We ran PBEsol on Co incorporated on the Ni sublattice in TbNiBC in #129 (1 of 8 replaced) and found that its density of electronic states g(E) within roughly 0.4 eV on either side of the Fermi level is 1.581 states/eV per atom, its spin polarization P close to the Fermi level is -84.31 %, its net spin magnetisation per cell is 49.32 μB and its maximum site-projected spin moment is 5.993 μB.

When the (110) surface of Fr3FeF6 in Fm-3m (13.5 Å film) is calculated with r²SCAN+rVV10, the computed band-gap energy is 2.58 eV.

When a (001) slab of HgP2 in #96 (t_film = 19.6 Å) is calculated with r²SCAN, the computed direct gap E_g,dir is 1.628 eV.

When Fe5Co4Ni in #83 is calculated with PBEsol, the density of electronic states g(E) within roughly 0.4 eV on either side of the Fermi level is 0.993 states/eV per atom, the spin polarization P close to the Fermi level is -68.30 % and the maximum site-projected spin moment is 2.701 μB.

When a (10-10) slab of Ca3NiIn3Ge2 in #189 (t_film = 6.3 Å) is calculated with SG4, the vacuum work function is 3.39 eV.

When a (100) slab of BiInSe3 in #62 (t_film = 4.9 Å) is calculated with r²SCAN, the E_vac − E_VBM is 5.75 eV.

We ran LDA on the (010) surface of Ga4NP2As in Cm (5.6 Å film) and found that its electron affinity χ is 4.96 eV.

We ran r²SCAN on a (10-10) slab of ZrTi5 in #189 (t_film = 4.4 Å) and found that its surface energy per unit area is 2.09 J/m².